formula; system; theory; remark; result
TiN(111), with a full layer of O in the places of the next N, and H on one O in three, carrying the product of O-H* + Mo(NMe2)4 → O-Mo(NMe2)3* + HNMe2; reaction Mo(NMe2)3* + H2 → MoH(NMe2)2* + HNMe2, 0.93 nm² cell; r²SCAN+rVV10; the precursor's own reaction is doubtful; "d_TS(H–N) of the bond formed in the reaction 1.39 angstrom; d_TS(Mo–H) of the bond formed in the reaction 1.98 angstrom; H-H separation in the transition state, bond broken in the reaction 0.93 angstrom; d_TS(Mo–N) of the bond cleaved in the reaction 2.16 angstrom; lower limit of the transition-state imaginary frequency 1084 cm-1; ΔZPE‡ relative to the separated reactants 0.10 eV"
(101) surface of α-cristobalite SiO2 with 4.9 single Si-OH groups per nm²; reaction Mo(CO)6 → Mo(CO)5* + CO, 1.63 nm² cell, gas at 10 Pa; transition-state theory on HSE06-D3(BJ)//r²SCAN+rVV10; r2SCAN+rVV10 missed its lab check on sticking probabilities; "log10 of the net turnover frequency in s⁻¹ at 150 °C, neglecting competing reactions -9.3; log10 of the net turnover frequency in s⁻¹ at 250 °C, neglecting competing reactions -7.5; log10 of the net turnover frequency in s⁻¹ at 350 °C, neglecting competing reactions -6.2; log10 of the net turnover frequency in s⁻¹ at 450 °C, neglecting competing reactions -5.3"
a-HfO2 with a surface OH coverage of 6.7 per nm²; reaction O-H* + Mo(PhEt)2 → O-Mo(PhEt)(PhEt·H)* (Mo(PhEt)2 = bis(ethylbenzene)molybdenum), 1.19 nm² cell; optB88-vdW//r²SCAN+rVV10; "not checked against measurements; one patch of a glass that a learned potential made"; ΔE_rxn (separated reactants → adsorbed products) -1.21 eV
bare W(110); "reaction Hf(OiPr)4 → C12H27HfO4* + H* (by C-H scission; Hf(OiPr)4 = tetraisopropoxohafnium) at a full inhibitor layer of butanethiol (bound by BuSH → C4H9S* + ½ H2; 6.1 per nm²), less one molecule per cell,, 1.48 nm² cell, gas at 10 Pa"; transition-state theory on rev-vdW-DF2//r²SCAN+rVV10; "not checked against measurements; the reference layer relaxed to a lower form; with estimated vibrations"; "k_B T² d ln k/dT for the reaction from the adsorbed state at 250 °C 1.42 eV; common logarithm of the forward reaction rate coefficient (per second, from the adsorbed state) at 250 °C -4.1; log10 k_r (reverse reaction, k_r in s⁻¹) at 250 °C 9.3; log10 γ (γ = reaction probability per collision) at 250 °C -18.8"
clean Cu(111) surface; "dicarbonyl(cyclopentadienyl)cobalt adsorbed on a full inhibitor layer of butanethiol (bound by BuSH → C4H9S* + ½ H2; 6.1 per nm²), 1.48 nm² cell, gas at 10 Pa"; transition-state theory on optB88-vdW//r²SCAN+rVV10; "not checked against measurements; with estimated vibrations"; log₁₀ of the equilibrium fractional surface coverage of the undissociated molecule at 250 °C, reactions excluded -9.0
bare Ru(0001); "reaction C3H4F3S* → C3H3F3 + SH* at a full inhibitor layer of CF3C2H4SH (bound by CF3C2H4SH → C3H4SF3* + ½ H2; 5.7 per nm²), 1.57 nm² cell"; rev-vdW-DF2//r²SCAN+rVV10; r2SCAN+rVV10 missed its lab check on layers' densities and losses; "kinetic barrier 1.92 eV; energy of reaction to the adsorbed products 1.29 eV; reaction energy to the separated products 1.51 eV; desorption energy of the gaseous by-product 0.22 eV"